Simulation summary

When manganese zirconium oxide (MnZrO3) in R3c, No. 161 is calculated with r2SCANh, the theoretical band gap is 4.2 eV.
When the Ti-Mo-Sn compound TiMo3Sn2 in P3m1, No. 156 is calculated with r2SCAN, the formation energy is -0.1 eV per atom.
We ran r2SCAN on O4 Ru1 Si1 in I-4, No. 82 and found that its formation energy is -1.6 eV per atom.
We ran r2SCAN on the Co-Ni-Cu compound Co3Ni3Cu in P2/m, No. 10 and found that its volume is 11 Å³ per atom.